{"compound": "EuTiTaO6", "space_group": "P312, trigonal", "system": "U: 5, valence: 3", "method": "r2SCAN+U, with Eu³⁺ and U = 5 eV", "energy gap Eg including the 4f states at the r2SCAN+U level [eV]": 1.99}